Within r²SCAN, n = 3 Ruddlesden–Popper Sr4Ti3O10 is found to have an E_g^dir (r2SCAN starting bands) of 2.61 eV.

Within r²SCAN, Tl2MgSnSe4 (I-42m) is found to have an E_g^dir (r2SCAN starting bands) of 0.92 eV.